Simulation summary

formula	symmetry	theory	remark	enthalpy of formation [eV/atom]
Au₅Ta	P4/mmm	PET-OMat-S (machine-learned potential)	-	-0.06
Cu₄Ba₄TeSSe₄	P1̄	MACE-MPA-0 (machine-learned potential)	-	-1.09
Ni₉FeMn₂	P3̄m1	PBEsol	-	-0.09
HfMnIr2Co2Al2	P-4m2	r2SCAN	doubtful: it includes the strain energy of another functional's geometry	-0.78
LiEuTeF	P4/nmm	HSE06	-	-2.43
Bi₂SnPb	Fm3̄m	HSE06	doubtful: it includes the strain energy of another functional's geometry	0.16
GaAlCu₆Sr₄	Fmm2	r2SCAN	-	-0.11
Sc6MoO12	R-3	PBEsol	-	-3.33
Pb₂RaP₂	P3̄m1	HSE06	doubtful: it includes the strain energy of another functional's geometry	-0.31
ordered Zr₀.₂Ti₀.₈Se₂	P3̄m1	rev-vdW-DF2	doubtful: it includes the strain energy of another functional's geometry	-1.18
Cd₅MgSe₂Te₄	P3m1	GAM	-	-0.44
Sn₂TiIn₃N₂	P3m1	vdW-DF3-opt2	-	-0.19